Calculated properties

EuGe2-type BaSi2 by DFT-PBEsol → formation energy from the elements -0.42 eV/atom; vs lab value: BaSi2 (Pnma): formation enthalpy = -36.6 kcal/mol (298 K)
orthorhombic SbNbO4 [Pnna, #52] by SevenNet-0 (machine-learned potential) → total energy with respect to the Cmmm structure -175.6 meV per atom
cubic GdP [Fm-3m, #225] by LDA (VWN) → DOS within ~0.2 eV of EF 0.113 states/eV per atom, spin polarization ratio near the Fermi energy 32.82 %, largest atomic spin magnetic moment 6.937 μB
tetragonal PbZnS2 [I4/mcm, #140] by PET-MAD-S 1.6 (machine-learned potential) → cell volume per atom 21.0 A^3/atom
AgSO3 [P21/m] by MACE-MPA-0+D3(BJ) (machine-learned potential) (remark: without LO-TO splitting) → highest phonon wavenumber at q = 0 (without LO–TO splitting) 1082 cm⁻¹
PtSi [F-43m] by revTPSS → DOS within ~0.2 eV of EF 0.398 states/eV per atom, average electron speed at the Fermi level 9.717 10⁵ m/s, total energy with respect to the Pnma structure 482.2 meV per atom
monoclinic CuGaSiO4 [Cc, #9], biaxially strained by +1% in the (001) plane by DFT-r2SCAN (remark: doubtful) → harmonic mean of the directional hole effective masses 4.577 m_0
tetragonal ordered Ge0.5Sn0.5O [P4/nmm, #129], P = 4 GPa by rev-vdW-DF2 → cell volume per atom 14.7 A^3/atom
Ge2PBr, sheet, -1.2% biaxial strain in its plane by DFT-PBE → E_strained − E_unstrained 1.518 meV per atom, mean normal membrane stress (tension positive) -0.953 N/m
LaYAl2O6 [R32], -0.8% biaxial strain in the (0001) plane by DFT (LDA) → calculated Eg^dir 4.572 eV
hexagonal WSnS4 [P-6m2, #187] by optB88-vdW → formation energy from the elements -0.52 eV/atom
tetragonal CrOsHgZn [P4mm, #99], P = 8 GPa by DFT-PBE → DOS within ~0.2 eV of EF 0.891 states/eV per atom, average electron speed at the Fermi level 2.681 10⁵ m/s, spin polarization ratio near the Fermi energy 51.33 %, largest atomic spin magnetic moment 2.753 μB